formula, symmetry, system, theory, remark, result
HfZrO4, P-4m2, -1% uniaxial strain along [001], DFT-PBE, -, "energy relative to the unstrained cell 1.046 meV/atom; uniaxial stress, positive in tension -2.754 GPa"
wurtzite SiGe, -, -1.5% axial strain in the [112̄0] direction, Tersoff (force field), -, "energy relative to the unstrained cell 2.171 meV/atom; uniaxial stress, positive in tension -2.164 GPa"
Zr₂Al, I4/mcm, ε_biax = +1% in the (001) plane, EAM (force field), doubtful: it relaxed to a cell whose proportions differ from the given one's by over 8%, "energy relative to the unstrained cell 1.163 meV/atom; mean in-plane stress, positive in tension 0.868 GPa"
rutile (TiO₂), -, ε_biax = +1% in the (001) plane, DFT-PBEsol, -, "energy relative to the unstrained cell 2.256 meV/atom; mean in-plane stress, positive in tension 3.544 GPa"
CaAgZn, C2/m, ε_biax = +1.5% in the (001) plane, PET-OMAD-S (machine-learned potential), -, "energy relative to the unstrained cell 2.494 meV/atom; mean in-plane stress, positive in tension 1.243 GPa"
GeBi2Te4, -, "sheet, +3% biaxial strain in its plane", DFT (r2SCAN), -, "energy relative to the unstrained cell 13.39 meV/atom; mean in-plane stress, positive in tension 2.876 N/m"
PtPdZn2, Pmmm, "+2% biaxial strain in the (001) plane, other dimensions held", PET-OMAD-S (machine-learned potential), -, "energy relative to the unstrained cell 12.34 meV/atom; mean in-plane stress, positive in tension 6.806 GPa"
SnCuO₂, -, "nanosheet, uniaxially strained in-plane by +4.5%, normal to a shortest lattice vector, remaining dimensions unchanged", DFT-PBEsol, -, "energy relative to the unstrained cell 11.97 meV/atom; uniaxial stress, positive in tension 2.417 N/m"
Sr2TiSnO6, I4/m, +1% uniaxial strain along [001], rigid-ion Morse (force field), doubtful, "energy relative to the unstrained cell 0.758 meV/atom; uniaxial stress, positive in tension 1.849 GPa"
Mo₄S₃Se₃Te₂, Pm, ε_biax = -2% in the (001) plane, PBE+D3(BJ), -, "energy relative to the unstrained cell 11.61 meV/atom; mean in-plane stress, positive in tension -4.705 GPa"
Li₂MnV₃O₈, P6₃mc, "+1.5% shear, axes [11̄00] and [0001]", MACE-MPA-0 (machine-learned potential), -, energy relative to the unstrained cell 0.186 meV/atom; shear stress 0.371 GPa
Sc₂Ge₂Se₂S₃, P3m1, ε_biax = -1% in the (0001) plane, DFT-PBEsol, doubtful: it includes the strain energy of another functional's geometry, energy relative to the unstrained cell -6.071 meV/atom
PtNi₃Si₄, Pm, ε_biax = -1.5% in the (001) plane, GFN1-xTB (tight binding), doubtful: it relaxed to a cell whose proportions differ from the given one's by over 8%, "energy relative to the unstrained cell 2.173 meV/atom; mean in-plane stress, positive in tension -1.510 GPa"
β-quartz SiO₂, -, ε_biax = -1.5% in the (0001) plane, MACE-MPA-0+D3(BJ) (machine-learned potential), -, "energy relative to the unstrained cell 2.900 meV/atom; mean in-plane stress, positive in tension -2.248 GPa"
Ga₄AlAs₅, Imm2, "ε = +2.25% along [010], all other strain components zero", SevenNet-0 (machine-learned potential), -, "energy relative to the unstrained cell 3.685 meV/atom; uniaxial stress, positive in tension 2.152 GPa"
InAlN₂, P3m1, ε_biax = +0.5% in the (0001) plane, PET-OMAD-S (machine-learned potential), -, "energy relative to the unstrained cell 0.672 meV/atom; mean in-plane stress, positive in tension 1.611 GPa"
vacancy-ordered double perovskite Cs2SnCl6, Fm-3m, -1.5% biaxial strain in the (001) plane, AM05, -, "energy relative to the unstrained cell 0.818 meV/atom; mean in-plane stress, positive in tension -0.212 GPa"
modified spinel Mg₂SiO₄, -, -1% axial strain in the [001] direction, DFT-PBEsol, -, "energy relative to the unstrained cell 0.706 meV/atom; uniaxial stress, positive in tension -2.232 GPa"
Li₂CdSnS₄, Pmn2₁, "biaxially strained by +3.6% in the (001) plane, cell otherwise fixed", PET-MAD-S 1.6 (machine-learned potential), -, "energy relative to the unstrained cell 16.39 meV/atom; mean in-plane stress, positive in tension 2.933 GPa"
Sc₄AlN₅, R3̄m, ε_biax = -1.2% in the (0001) plane, DFT-PBE, -, "energy relative to the unstrained cell 5.046 meV/atom; mean in-plane stress, positive in tension -6.222 GPa"
ZnTe, F-43m, +1% biaxial strain in the (001) plane, r2SCAN+D3(BJ), -, "energy relative to the unstrained cell 1.217 meV/atom; mean in-plane stress, positive in tension 0.665 GPa"
cristobalite-like GeSe₂, I4̄2d, -2.4% axial strain in the [100] direction, hybrid DFT (HSE06), doubtful: it includes the strain energy of another functional's geometry, energy relative to the unstrained cell 3.859 meV/atom
GeSi₂N₄, Pm, "biaxially strained by +2% in the (001) plane, cell otherwise fixed", DFT-PBE, doubtful, energy relative to the unstrained cell 12.83 meV/atom
Li2MgPb, P63/mmc, -1.2% biaxial strain in the (10-10) plane, DFT-PBEsol, -, "energy relative to the unstrained cell 1.506 meV/atom; mean in-plane stress, positive in tension -0.803 GPa"